| Crystal | Space group | Theory | Result |
|---|---|---|---|
| PuHfO3 | Pnma | r²SCAN | electron mass (along a) 1.3 m_e; electron mass (along b) 1.8 m_e; electron mass (along c) 2.9 m_e |
| Cs₂Cu₂SeS | Amm2 | r²SCAN+rVV10 | electron mass (along a) 0.17 m_e; electron mass (along b) 0.92 m_e; electron mass (along c) 1.0 m_e |
| C₂H₁₄CuF₈N₂O₄V₂ | P1̄ | r²SCAN+U+rVV10 | electron mass (at 7° from a) 9.0 m_e; electron mass (at 8° from the normal to the ab plane) 34 m_e |
| AgHg₂AlS₄ | I4̄2m | r²SCAN | electron mass (in the ab plane) 0.15 m_e; electron mass (along c) 0.15 m_e |
| Bi₃NbO₇ | P1̄ | r²SCAN | electron mass (at 14° from [111]) 1.1 m_e; electron mass (at 10° from [1−11]) 1.5 m_e; electron mass (at 5° from [10−1]) 2.2 m_e |
| Rb2SeBr4Cl2 | I4/mmm | r²SCAN+rVV10 | electron mass (in the ab plane) 0.37 m_e; electron mass (along c) 0.63 m_e |
| Cs₄As₂O₇ | C2 | r²SCAN | electron mass (along [101]) 0.45 m_e; electron mass (at 20° from [10−1]) 0.50 m_e; electron mass (along b) 0.54 m_e |
| TlSeO₄ | R3̄ | r²SCAN | electron mass (in the ab plane) 0.70 m_e; electron mass (along c) 0.95 m_e |